First-principles data

Q: What does r2SCAN on HSE06 geometries give for the O_i–Ga_Zn pair in InGaZnO4 (IGZO) [P2/m] (Ga and Zn ordered in rows, charge 0, spin 1/2, about C1 symmetry, nucleus: Ga with 5 O at 1.88 to 1.92 Å, part of the defect, 1.88 Å from the atom with the most spin) (remark: this charge is never the stable one; the isotropic part lacks core polarization; in a test radical the isotropic part was over 25% off the all-electron value)?
A: The Fermi contact term for ⁶⁹Ga is -94.5 MHz and the Ga-69 dipolar hyperfine constant A_dip (A∥ = A_iso + 2A_dip) is 2.06 MHz.

Task: estimate the r2SCAN on HSE06 geometries result for a vacancy of Ga next to a vacancy of N in wurtzite GaN [P63mc] (charge -1, spin 1/2, about C1 symmetry, nucleus: Ga with 4 N at 1.92 to 1.96 Å, 1.92 Å from the atom with the most spin, the lower in isotropic coupling's size of 2 such) (remark: the isotropic part lacks core polarization; in a test radical the isotropic part was over 25% off the all-electron value).
Answer: Fermi contact term for ⁶⁹Ga -101 MHz and Ga-69 dipolar hyperfine constant A_dip (A∥ = A_iso + 2A_dip) 1.06 MHz

Q: What does HSE06 give for a vacancy of Ga in zinc-blende GaP [F-43m] (charge -1, spin 1, about C3v symmetry, nucleus: Ga with 4 P at 2.36 to 2.37 Å, 4.58 Å from the atom with the most spin, mean of 6 alike) (remark: the isotropic part lacks core polarization)?
A: The Fermi contact term for ⁶⁹Ga is -4.29 MHz and the Ga-69 dipolar hyperfine constant A_dip (A∥ = A_iso + 2A_dip) is -0.12 MHz.

Task: estimate the DD-PBE0 on HSE06 geometries result for the V_O–C_O pair in monoclinic gallia (charge +1, spin 1/2, on the O site with 3 Ga at a mean 1.91 Å and the O site with 4 Ga at a mean 2.01 Å, about Cs symmetry, nucleus: Ga with 4 O at 1.88 to 2.17 Å and 1 C at 1.91 Å, 1.91 Å from the atom with the most spin, mean of 2 alike) (remark: this charge is never the stable one; the isotropic part lacks core polarization).
Answer: Fermi contact term for ⁶⁹Ga -205 MHz and Ga-69 dipolar hyperfine constant A_dip (A∥ = A_iso + 2A_dip) 4.08 MHz

Task: estimate the DD-PBE0 on HSE06 geometries result for a vacancy of As in zinc-blende GaAs [F-43m] (charge +2, spin 1/2, about C3v symmetry, nucleus: Ga with 3 As at 2.41 to 2.42 Å, with the most spin, mean of 3 alike) (remark: this charge is never the stable one; the isotropic part lacks core polarization).
Answer: Fermi contact term for ⁶⁹Ga 92.4 MHz and Ga-69 dipolar hyperfine constant A_dip (A∥ = A_iso + 2A_dip) 31.7 MHz